Computed values

According to r²SCAN+SOC, W substituting for Zr (site 3 of 3) in HfZr5P6 (space group C2/m) (1 in 15) (remark: doubtful: it includes the strain energy of another functional's geometry) has a substitution energy of 3.92 eV.
According to r²SCAN+D3(BJ), Ti_Hf in Hf1 S1 Te7 Zr3 (space group No. 156) (sublattice concentration 1/4) has a substitution energy of 0.58 eV.
According to MACE-MPA-0 (machine-learned potential), Bi substituting for Sn in BaAuSn (space group P63/mmc) (1 in 8) has a substitution energy of -0.35 eV.
At the PBEsol level, Ag_Cu in Cu2 Pd3 W1 (space group No. 123) (sublattice concentration 1/8) shows a substitution energy of 0.38 eV.